Co2NiAl [P4/mmm]
functional: OFR2
remark: doubtful: the cell and its end members may not have kept one structure
ΔE_mix vs. Pm-3m Ni3Al and Pm-3m Co3Al: -0.882 meV/atom